1. Hf4AuCu2Ga [R-3m]: DFT-HSE06 heat of formation -0.24 eV per atom
2. In4GaP5 [R-3m]: DFT-PBEsol heat of formation -0.02 eV per atom
3. CrMn2Cl6 [C2/m]: PET-OMat-S (machine-learned potential) (remark: doubtful: it includes the strain energy of another functional's geometry) heat of formation -1.21 eV per atom
4. VRh8 [I4/mmm]: DFT-HSE06 heat of formation -0.24 eV per atom